First-principles data

DFT (r2SCAN) gives Al in Fm-3m (in shear on (110) along [001], other stresses relaxed) a separation of the neighboring aluminum atoms pulled apart most when sheared to 17.5% strain of 3.035 angstrom.